{"formula": "amorphous Si3N4 with 4.3 NH2 and 4.3 NH per nm²", "case": "etch step (*N)SiF3 + HF(g) + HF(g) → *NH + HF(g) + SiF4(g) (HF breaking the last Si-N back bond, with a second HF as the proton's relay; once the site has reacted with 2 HF), at the Si that starts bonded to F at 1.57, F at 1.58, F at 1.59 and N at 1.68 Å, whose 1.68 Å bond breaks, 1.16 nm² cell", "xc": "HSE06-D3(BJ)//r2SCAN+rVV10", "remark": "one patch of a glass that a learned potential made; one site of one small amorphous model; the reference surface relaxed to a lower form; the surface is metastable, as it has a lower form", "calculated energy gap Eg of the thin slab with its surface states prior to the reaction [eV]": 4.88, "highest occupied orbital energy of the initial slab on the absolute vacuum scale [eV]": -5.74, "slab conduction band minimum (CBM) including surface states, relative to vacuum, before reaction [eV]": -0.86}
{"formula": "α-cristobalite SiO₂(101) at a hydroxyl coverage of 4.9 nm⁻² (one OH per silanol Si)", "case": "reaction La-O-H* + ZnEt2 → La-O-ZnEt* + C2H6 (next cycle's ligand exchange; following O-H* + LaCp3 → O-La(C5H5)2* + CpH and then O-La(C5H5)2* + H2O → O-La(C5H5)(OH)* + CpH and then O-La(C5H5)(OH)* + H2O → O-La(OH)2* + CpH; the grafted La is bonded to two O and two OH of the surface), calculated in a cell of 1.63 square nanometers", "xc": "HSE06-D3(BJ)//r2SCAN+rVV10", "remark": "the starting surface has a lower form", "calculated initial band gap Eg of the thin slab with its surface states [eV]": 6.73, "top of the slab's occupied states referenced to vacuum before the step [eV]": -7.96, "lowest unoccupied orbital energy of the unreacted slab on the vacuum scale [eV]": -1.23, "calculated thin-slab band gap including surface states at the transition state [eV]": 4.96, "calculated post-reaction bandgap of the thin slab with surface states included and any volatile product desorbed [eV]": 5.17, "post-reaction HOMO level of the slab relative to E_vac (any gaseous by-product removed) [eV]": -6.35}
{"formula": "fully OH-capped Si(111) (1:1 ratio of OH to top-layer Si)", "case": "etch step (*Si)3Si(OH) + HF(g) + H2O(g) → (*Si)2SiF(OH) + *SiH + H2O(g) (HF breaking the Si-Si back bond, with H2O as the proton's relay), computational cell spanning 1.15 nm² in the surface plane", "xc": "HSE06-D3(BJ)//r2SCAN+rVV10", "remark": "its k-points omit Γ, so the gap may be too wide", "calculated energy gap Eg of the thin slab with its surface states prior to the reaction [eV]": 1.74, "highest occupied orbital energy of the initial slab on the absolute vacuum scale [eV]": -4.92, "slab conduction band minimum (CBM) including surface states, relative to vacuum, before reaction [eV]": -3.18, "calculated Eg (thin slab with surface states, after the step, any gaseous product desorbed) [eV]": 1.74, "E_HOMO of the reacted slab (E_vac = 0, any gas product removed) [eV]": -5.24, "E_LUMO − E_vac of the slab (after the step, any gaseous product desorbed) [eV]": -3.50}
{"formula": "bare Ge(111), with adatoms and rest atoms (2×2)", "case": "etch step CF3I(g) → CF3 (on 1 Ge) + I (on 1 Ge) (CF3I breaking its C-I bond), computational cell spanning 1.66 nm² in the surface plane", "xc": "HSE06-D3(BJ)//r2SCAN+rVV10", "remark": "its k-points omit Γ, so the gap may be too wide", "calculated energy gap Eg of the thin slab with its surface states prior to the reaction [eV]": 0.86, "highest occupied orbital energy of the initial slab on the absolute vacuum scale [eV]": -4.87, "slab conduction band minimum (CBM) including surface states, relative to vacuum, before reaction [eV]": -4.01, "calculated band gap of the thin slab at the transition state, including surface states [eV]": 0.84, "calculated HOMO–LUMO gap of the thin slab with the reaction products adsorbed, including surface states [eV]": 0.79}
{"formula": "bare monoclinic ZrO2(-111)", "case": "reaction Sn(NMe2)4 → Sn(NMe2)3* + NMe2* (dissociative adsorption), 1.33 nm² cell", "xc": "HSE06-D3(BJ)//r2SCAN+rVV10", "calculated initial band gap Eg of the thin slab with its surface states [eV]": 5.25, "top of the slab's occupied states referenced to vacuum before the step [eV]": -7.57, "lowest unoccupied orbital energy of the unreacted slab on the vacuum scale [eV]": -2.32, "calculated thin-slab band gap including surface states at the transition state [eV]": 3.43, "calculated HOMO–LUMO gap of the thin slab with adsorbed reaction products (including surface states) [eV]": 3.35}